r2SCAN+rVV10 predicts that La2AgBi4 (P-4m2, #115) has a reflectance dip wavelength of 660 nm and a reflectance at the dip minimum of 41 %.

r2SCAN gives Sr2Ir2Al3 (C2/m) (remark: metallic, and in good metals electrons carry most of the heat) a K/G of 1.94, a longitudinal wave velocity of 4.34 km s⁻¹, a transverse sound velocity of 2.40 km s⁻¹, a mean sound speed of 2.67 km s⁻¹, a ΘD of 285 K and a κ_min of 0.65 W m-1 K-1.

HSE06 predicts that aluminium arsenate (Cmmm, #65) has a calculated band gap of 3.6 eV.

r2SCAN gives LiTl(CO3)2 (R-3, #148) a ⟨V_Bader⟩(Li) of 3.1 Å³, a ⟨V_Bader⟩(Tl) of 15.3 Å³, a ⟨V_Bader⟩(C) of 3.0 Å³ and a ⟨V_Bader⟩(O) of 13.2 Å³.